Simulation summary

formula; space group; system; functional; remark; result; measured
NiCo2Fe9; P4/mmm, #123; -; r²SCAN; -; "elastic constant C13 138.1 GPa; elastic constant C33 282.2 GPa; elastic constant C44 130.3 GPa; largest spin moment on one atom 2.954 μB; Poisson's ratio (Hill average) 0.271; longitudinal speed of sound in a polycrystal 6.255 km/s"; -
GaPdMg; I4mm, #107; -; WC; -; "elastic constant C13 67.47 GPa; elastic constant C33 106.6 GPa; elastic constant C44 66.20 GPa; Poisson's ratio (Hill average) 0.307"; -
ZnNi3; I4/mmm, #139; -; r²SCAN; -; "elastic constant C13 167.2 GPa; elastic constant C33 245.6 GPa; elastic constant C44 124.2 GPa; largest spin moment on one atom 0.703 μB; Poisson's ratio (Hill average) 0.317; longitudinal speed of sound in a polycrystal 5.730 km/s"; -
MgCd3SSe3; P3m1, #156; -; GGA-PBEsol; -; "elastic constant C13 38.48 GPa; elastic constant C33 81.40 GPa; elastic constant C44 13.35 GPa; Poisson's ratio (Hill average) 0.368; longitudinal speed of sound in a polycrystal 3.866 km/s; transverse speed of sound in a polycrystal 1.768 km/s"; -
Pd6MnZr; P4/mmm, #123; -; GGA-PBEsol; -; "elastic constant C13 158.7 GPa; elastic constant C33 244.2 GPa; elastic constant C44 107.3 GPa; largest spin moment on one atom 3.961 μB; Poisson's ratio (Hill average) 0.328; longitudinal speed of sound in a polycrystal 5.107 km/s"; -
Au3Ta; P-6m2, #187; -; r²SCAN; -; "elastic constant C13 129.1 GPa; elastic constant C33 243.3 GPa; elastic constant C44 32.06 GPa; Poisson's ratio (Hill average) 0.405; longitudinal speed of sound in a polycrystal 3.347 km/s; transverse speed of sound in a polycrystal 1.338 km/s"; -
SnNi3; I4/mmm, #139; -; r²SCAN; -; "elastic constant C13 163.8 GPa; elastic constant C33 235.2 GPa; elastic constant C44 95.58 GPa; Poisson's ratio (Hill average) 0.335; longitudinal speed of sound in a polycrystal 5.341 km/s; transverse speed of sound in a polycrystal 2.661 km/s"; -
PbAl2MgO6; R3, #146; -; optPBE-vdW; -; "elastic constant C13 80.41 GPa; elastic constant C33 258.8 GPa; elastic constant C44 85.42 GPa; Poisson's ratio (Hill average) 0.258; longitudinal speed of sound in a polycrystal 6.898 km/s; transverse speed of sound in a polycrystal 3.939 km/s"; -
CdTe; P-3m1, #164; -; rev-vdW-DF2; -; "elastic constant C13 7.71 GPa; elastic constant C33 27.97 GPa; elastic constant C44 3.39 GPa; Poisson's ratio (Hill average) 0.327"; CdTe (zincblende, F-43m): Poisson's ratio = 0.41
IrRbCsCl4Br2; I-4m2, #119; -; GGA-PBEsol; -; "elastic constant C13 9.81 GPa; elastic constant C33 16.10 GPa; elastic constant C44 8.39 GPa; largest spin moment on one atom 0.523 μB; Poisson's ratio (Hill average) 0.287; longitudinal speed of sound in a polycrystal 2.156 km/s"; -
Ga4C2SSe; I-4, #82; constrained to the Al4C2SSe lattice; GGA-PBEsol; -; "elastic constant C13 115.7 GPa; elastic constant C33 184.3 GPa; elastic constant C44 87.64 GPa; Poisson's ratio (Hill average) 0.306; longitudinal speed of sound in a polycrystal 6.406 km/s; transverse speed of sound in a polycrystal 3.385 km/s"; -
Ni9Rh2Cr; P4/mmm, #123; -; r²SCAN; -; "elastic constant C13 164.1 GPa; elastic constant C33 290.5 GPa; elastic constant C44 136.6 GPa; largest spin moment on one atom 2.754 μB; Poisson's ratio (Hill average) 0.290; longitudinal speed of sound in a polycrystal 5.967 km/s"; -
Cu7Fe; I4/mmm, #139; -; GGA-PBEsol; -; "elastic constant C13 148.4 GPa; elastic constant C33 202.5 GPa; elastic constant C44 101.0 GPa; largest spin moment on one atom 2.694 μB; Poisson's ratio (Hill average) 0.339; longitudinal speed of sound in a polycrystal 5.211 km/s"; -
PbCa2O3; P-3m1, #164; -; r²SCAN; -; "elastic constant C13 70.58 GPa; elastic constant C33 199.2 GPa; elastic constant C44 66.72 GPa; Poisson's ratio (Hill average) 0.255; longitudinal speed of sound in a polycrystal 5.642 km/s; transverse speed of sound in a polycrystal 3.236 km/s"; -
MnRu5Ga4; P4/mmm; -; GGA-PBEsol; -; "elastic constant C13 179.4 GPa; elastic constant C33 342.1 GPa; elastic constant C44 133.7 GPa; largest spin moment on one atom 2.602 μB; Poisson's ratio (Hill average) 0.296; longitudinal speed of sound in a polycrystal 6.009 km/s"; -
LiAgBa2Te2F2; P-4m2, #115; -; GGA-PBEsol; -; "elastic constant C13 35.32 GPa; elastic constant C33 49.00 GPa; elastic constant C44 29.27 GPa; Poisson's ratio (Hill average) 0.284; longitudinal speed of sound in a polycrystal 3.544 km/s; transverse speed of sound in a polycrystal 1.948 km/s"; -
Hf2CN4; P-3m1; -; GGA-PBEsol; -; "elastic constant C13 118.7 GPa; elastic constant C33 345.2 GPa; elastic constant C44 15.85 GPa; Poisson's ratio (Hill average) 0.413; longitudinal speed of sound in a polycrystal 5.193 km/s; transverse speed of sound in a polycrystal 1.994 km/s"; -
Cd6BeSe7; R3, #146; -; GGA-PBEsol; -; "elastic constant C13 38.28 GPa; elastic constant C33 91.99 GPa; elastic constant C44 16.29 GPa; Poisson's ratio (Hill average) 0.349; longitudinal speed of sound in a polycrystal 3.779 km/s; transverse speed of sound in a polycrystal 1.821 km/s"; -
Ni4PtCo2Mn; P4/mmm, #123; -; r²SCAN; -; "elastic constant C13 146.9 GPa; elastic constant C33 305.1 GPa; elastic constant C44 119.8 GPa; largest spin moment on one atom 3.563 μB; Poisson's ratio (Hill average) 0.335; longitudinal speed of sound in a polycrystal 5.258 km/s"; -
RuSc2Mg; P4/mmm, #123; -; vdW-DF3-opt2; -; "elastic constant C13 52.04 GPa; elastic constant C33 65.37 GPa; elastic constant C44 48.69 GPa; Poisson's ratio (Hill average) 0.276; longitudinal speed of sound in a polycrystal 5.155 km/s; transverse speed of sound in a polycrystal 2.868 km/s"; -
BiMgRaH; P3m1, #156; -; r²SCAN; -; "elastic constant C13 16.49 GPa; elastic constant C33 42.46 GPa; elastic constant C44 25.03 GPa; Poisson's ratio (Hill average) 0.218; longitudinal speed of sound in a polycrystal 3.059 km/s; transverse speed of sound in a polycrystal 1.836 km/s"; -
Ti2PbN; R-3m; -; GGA-PBEsol; -; "elastic constant C13 63.89 GPa; elastic constant C33 216.6 GPa; elastic constant C44 39.12 GPa; Poisson's ratio (Hill average) 0.304; longitudinal speed of sound in a polycrystal 4.910 km/s; transverse speed of sound in a polycrystal 2.607 km/s"; -
SrPb2Te3; P-3m1; -; GGA-PBEsol; -; "elastic constant C13 33.14 GPa; elastic constant C33 61.07 GPa; elastic constant C44 38.57 GPa; Poisson's ratio (Hill average) 0.262; longitudinal speed of sound in a polycrystal 3.205 km/s; transverse speed of sound in a polycrystal 1.820 km/s"; -
NbCu3Se3Te; R3m, #160; -; GGA-PBEsol; -; "elastic constant C13 27.16 GPa; elastic constant C33 71.00 GPa; elastic constant C44 29.88 GPa; median energy of the optical transitions 3.658 eV; Poisson's ratio (Hill average) 0.238; longitudinal speed of sound in a polycrystal 3.517 km/s"; -
Pd2Co3; P4/mmm, #123; constrained to the Co3Ni2 lattice; GGA-PBEsol; -; "elastic constant C13 357.5 GPa; elastic constant C33 579.4 GPa; elastic constant C44 234.7 GPa; largest spin moment on one atom 1.737 μB; Poisson's ratio (Hill average) 0.327; longitudinal speed of sound in a polycrystal 7.471 km/s"; -
Ni2Co4Fe2Mn; P3m1, #156; -; GGA-PBEsol; doubtful; "elastic constant C13 96.92 GPa; elastic constant C33 436.1 GPa; elastic constant C44 78.72 GPa; largest spin moment on one atom 2.216 μB; Poisson's ratio (Hill average) 0.305; longitudinal speed of sound in a polycrystal 6.050 km/s"; -
ScInO3; R3m, #160; -; GGA-PBEsol; -; "elastic constant C13 88.57 GPa; elastic constant C33 257.5 GPa; elastic constant C44 56.79 GPa; Poisson's ratio (Hill average) 0.343; longitudinal speed of sound in a polycrystal 6.699 km/s; transverse speed of sound in a polycrystal 3.276 km/s"; -
PbCr7; I4/mmm, #139; -; GGA-PBEsol; doubtful; "elastic constant C13 107.4 GPa; elastic constant C33 256.1 GPa; elastic constant C44 100.4 GPa; largest spin moment on one atom 1.875 μB; Poisson's ratio (Hill average) 0.253; longitudinal speed of sound in a polycrystal 5.636 km/s"; -
RuSi2; P4/mmm; -; GGA-PBEsol; -; "elastic constant C13 110.5 GPa; elastic constant C33 429.6 GPa; elastic constant C44 76.30 GPa; Poisson's ratio (Hill average) 0.273; longitudinal speed of sound in a polycrystal 7.269 km/s; transverse speed of sound in a polycrystal 4.061 km/s"; -
ScCr2B6; P6/mmm; -; HSE; -; "elastic constant C13 59.25 GPa; elastic constant C33 377.7 GPa; elastic constant C44 193.5 GPa; largest spin moment on one atom 2.552 μB; Poisson's ratio (Hill average) 0.114; longitudinal speed of sound in a polycrystal 10.46 km/s"; -
InPd6V; P4/mmm, #123; -; GGA-PBEsol; -; "elastic constant C13 153.4 GPa; elastic constant C33 266.6 GPa; elastic constant C44 98.34 GPa; largest spin moment on one atom 0.188 μB; Poisson's ratio (Hill average) 0.316; longitudinal speed of sound in a polycrystal 5.176 km/s"; -
CuFeTi2; P4/mmm, #123; -; GGA-PBEsol; -; "elastic constant C13 143.6 GPa; elastic constant C33 206.9 GPa; elastic constant C44 45.80 GPa; Poisson's ratio (Hill average) 0.368; longitudinal speed of sound in a polycrystal 5.950 km/s; transverse speed of sound in a polycrystal 2.721 km/s"; -